First-principles data

Compound & Space group & Case & Theory & Remark & ΔEf [eV] \\
\hline
CuGa₂Te₄ & I4̄2m & neutral Cu vacancy (V_Cu), supercell size: 35 atoms, reference: pure elements & PET-OMat-S (machine-learned potential) & - & 0.81 \\
Hf3TiC2N2 & C2/m & neutral N interstitial, 48-atom cell, from the pure elements & PET-MAD-S 1.6 (machine-learned potential) & - & 2.37 \\
Pb₇SSe₄Te₂ & I4mm & neutral Pb vacancy (V_Pb) (site 3 of 7), supercell size: 28 atoms, reference: pure elements & HSE06 & - & 1.51 \\
TaWGeSi3 & P4mm & neutral Si-on-Ge antisite, 24-atom cell, from the pure elements & HSE06 & doubtful: it includes the strain energy of another functional's geometry & -0.55 \\
In4BSb5 & Cm & neutral Sb vacancy (next to 1 B), 30-atom cell, from the pure elements & SevenNet-0 (machine-learned potential) & - & 1.13 \\
RuIn₂ & P4/mmm & neutral antisite Ru on the In sublattice (Ru_In), 24-site supercell, μ_In at the In-rich limit & HSE06 & doubtful: it includes the strain energy of another functional's geometry & 2.88 \\
La4CoCl5 & C2/m & neutral Cl interstitial, 30-atom cell, from the pure elements & PBEsol & - & -2.98 \\
TaPt₂SSe₅ & Cm & neutral Pt vacancy (V_Pt) (next to 1 S and 5 Se), supercell size: 36 atoms, reference: pure elements & r2SCAN+D3(BJ) & doubtful: a reported test of magnetic order or of stability may not show what is said of it & 1.22 \\